{"formula": "alpha-SnO", "case": "sheet, 1 layer", "observed": "SnO (P4/nmm): electron affinity 3.8 eV (printed film about 4 nm thick, UPS)", "xc": "DFT-LDA", "CBM depth below vacuum [eV]": 2.71}
{"formula": "HfGeO4", "sg": "No. 88", "case": "(001) slab, 10.4 Å film", "xc": "DFT (PBEsol)", "average nearest-neighbor distance [Å]": 1.832, "slab thickness between the outermost nuclei [Å]": 9.619, "shortest nearest-neighbor distance [Å]": 1.778}
{"formula": "SbNbS4", "sg": "P-6m2", "case": "W substituting for Nb, 1 in 4", "xc": "DFT (PBE)", "remark": "doubtful: it includes the strain energy of another functional's geometry", "substitution energy [eV]": 1.01}
{"formula": "Ag2CuAl2", "sg": "Immm", "case": "(001) surface, 6.8 Å film", "xc": "DFT (PBE)", "work function [eV]": 4.32}
{"formula": "Mo4ReS10", "sg": "No. 8", "xc": "PBE+D3(BJ)", "remark": "doubtful", "density of states N(E) averaged over approximately E_F ± 0.4 eV [states/eV per atom]": 0.286}
{"formula": "In4PAs3", "sg": "R3m", "case": "neutral As vacancy (site 3 of 3), 32-atom cell, from the pure elements", "xc": "DFT (PBEsol)", "formation enthalpy [eV]": 2.33}
{"formula": "TiSiO4", "sg": "Cmmm", "case": "(100) surface, 9.4 Å film", "xc": "LDA+U", "CBM depth below vacuum [eV]": 6.87}
{"formula": "LaY3Ge2I4", "sg": "Pm", "xc": "PBE+D3(BJ)", "Voigt–Reuss–Hill shear modulus [GPa]": 15.93, "modulus of elasticity (Hill average) [GPa]": 39.75, "highest Γ-point phonon frequency of the simulation cell [cm-1]": 205.4, "energy relative to the composition-weighted average of La2GeI2 and Y2GeI2 in their R-3m forms [meV/atom]": 7.179, "Hill-averaged Poisson ratio": 0.247}
{"formula": "ferroelectric NaNO2", "case": "(100) slab, 3.5 Å film", "xc": "DFT (PBEsol)", "surface energy [J m⁻²]": 0.16}
{"formula": "Ga5BAs6", "sg": "No. 25", "xc": "DFT (PBEsol)", "a-axis length [Å]": 3.904, "b lattice parameter [Å]": 11.78, "cell length c [Å]": 5.544}
{"formula": "In2GaAsSb2", "sg": "No. 156", "xc": "DFT (PBE)", "remark": "doubtful", "Voigt–Reuss–Hill shear modulus [GPa]": 17.45, "modulus of elasticity (Hill average) [GPa]": 46.16, "elastic stiffness constant C11 [GPa]": 65.79, "elastic stiffness constant C12 [GPa]": 40.07, "elastic stiffness constant C13 [GPa]": 23.25, "elastic stiffness constant C33 [GPa]": 86.49}
{"formula": "Ti2CN", "sg": "No. 123", "xc": "AM05", "computed electronic band gap [eV]": 0.00}
{"formula": "WMoS4", "case": "In substituting for Mo in a sheet, under +1% of biaxial strain in its plane, 16.7% In", "xc": "DFT (PBEsol)", "CBM depth below vacuum [eV]": 5.38}
{"formula": "TaMoO4", "sg": "No. 6", "case": "sheet, 2 layers", "xc": "DFT-LDA", "work function [eV]": 7.89}
{"formula": "Ga4GeS8", "sg": "No. 12", "case": "(110) slab, 3.5 Å film", "xc": "PBE+D3(BJ)", "remark": "doubtful: it includes the strain energy of another functional's geometry", "surface energy [J m⁻²]": 0.39}
{"formula": "IrCoSi2", "sg": "No. 4", "case": "(001) slab, 13.9 Å film", "xc": "SevenNet-0 (machine-learned potential)", "surface energy [J m⁻²]": 0.65}
{"formula": "InAl4P2As3", "sg": "No. 160", "case": "(11-20) slab, 4.0 Å film", "xc": "DFT (PBEsol)", "computed electronic band gap [eV]": 1.91}
{"formula": "TiMoN", "sg": "No. 119", "case": "(100) slab, 8.4 Å film", "xc": "DFT (PBEsol)", "density of states N(E) averaged over approximately E_F ± 0.2 eV [states/eV per atom]": 0.730}
{"formula": "TiMoC", "sg": "No. 156", "xc": "SevenNet-0 (machine-learned potential)", "remark": "without LO-TO splitting", "highest phonon wavenumber at q = 0 (without LO–TO splitting) [cm-1]": 580}
{"formula": "ordered Sc0.5Al0.5N", "sg": "No. 160", "case": "point defect V_{Sc}^0, 28-atom cell, from the pure elements", "xc": "MACE-MPA-0 (machine-learned potential)", "formation enthalpy [eV]": 8.15}
{"formula": "HfZr2CN2", "sg": "No. 44", "case": "(010) slab, 4.6 Å film", "xc": "DFT (PBEsol)", "average nearest-neighbor distance [Å]": 2.200, "slab thickness between the outermost nuclei [Å]": 2.367, "shortest nearest-neighbor distance [Å]": 2.157}
{"formula": "SnGe", "sg": "R-3m", "xc": "r2SCAN meta-GGA", "density of states N(E) averaged over approximately E_F ± 0.4 eV [states/eV per atom]": 0.140}
{"formula": "Mg6CuSb", "sg": "No. 38", "xc": "DFT (PBEsol)", "density of states N(E) averaged over approximately E_F ± 0.4 eV [states/eV per atom]": 0.352}
{"formula": "TiMoN2O2", "sg": "No. 12", "case": "(001) slab, 6.3 Å film", "xc": "DFT (PBEsol)", "surface energy [J m⁻²]": 0.74}